DD-PBE0 predicts that absorbed moisture (a single H2O, molecular or as two -OH groups) in amorphous indium-gallium-zinc oxide with a metal atom ratio of 5:1:6 (Fermi level at the conduction band minimum, against water vapour) (remark: a learned potential made the glass; not checked against measurements, and a related check on crystals missed; without dispersion) has a standard deviation over sites beside voids of the formation energy (charge 0, as two hydroxyls) of 0.34 eV and a standard deviation over sites beside voids of the formation energy (charge 0, as a whole molecule) of 0.36 eV.
LAK on r2SCAN geometries predicts that a Ga atom (bonded to 4 O and 1 H; to 4 O without the defect; 1.76 Å from the defect) at an O vacancy holding one H (charge -1; as H on metal; the missing O was bonded to 1 In, 1 Ga and 2 Zn; nearest metals Zn at 1.6 Å, In at 2.0 Å, In at 2.2 Å, Zn at 2.3 Å and Ga at 3.0 Å) in amorphous oxide with a metal composition of In:Ga:Zn = 4:2:3 (remark: such values missed their lab check; a learned potential made the glass; it may ionize in a larger cell; metals trap two of the electrons, and in HSE06 such forms are almost never as stable as charge +1) has a ⁷¹Ga NMR quadrupolar coupling parameter C_Q of 9.9 MHz.
RPBE//rev-vdW-DF2 gives the elementary step CH2CCH* + O* → CH2CC* + OH* on Cu(111) (remark: not checked against measurements) a reaction energy for separately adsorbed reactants and products of -0.16 eV.
transition-state theory on r2SCAN-D4//PBE0-D3(BJ) predicts that the gas-phase reaction ZrCl4 + HF → ZrFCl3 + HCl (remark: not checked against measurements; the reactants first form a complex; the barrier from the reactants' complex may be much higher) has a log10 k_eff (s⁻¹) per molecule at 100 Pa co-reactant pressure and 200 °C of 4.8, a log10 k_eff (s⁻¹) per molecule at 100 Pa co-reactant pressure and 300 °C of 4.6 and a log10 k_eff (s⁻¹) per molecule at 100 Pa co-reactant pressure and 400 °C of 4.5.